Calculations on Bi2O6W (space group Aea2) with GW (G0W0 from HSE06) yield a theoretical minimum direct band gap of 3.748 eV.
Calculations on CaNiSn (space group P4/nmm) with DFT (r2SCAN) yield a ρ_calc of 5.376 g/cc, an average nearest-neighbor distance ⟨dNN⟩ of 2.740 Å, a cell parameter a of 4.444 Å, a c-axis lattice parameter of 6.801 Å and a mean bond length between the Sn site and its 4 nearest neighbours of 2.578 Å.
Calculations on FePtRe (space group P3m1) with DFT-PBEsol (remark: not the ground state) yield a frequency of the lowest Γ-point optical mode (negative values denote imaginary frequencies) of 80.74 cm^-1.
With SCAN, we obtain for CdCu2Se4Si (space group I-42m) (remark: doubtful: it includes the strain energy of another functional's geometry) an E_f of -0.43 eV atom⁻¹.